First-principles data

At the optB88-vdW level, the (100) surface plane of vanadium niobium oxide VNbO4 [Imm2, #44] (8.0 Å film) shows a work function of 4.41 eV.
According to AM05, the (010) surface plane of titanium vanadium silicide TiVSi4 [Amm2, #38] (5.2 Å film) has a work function of 4.27 eV.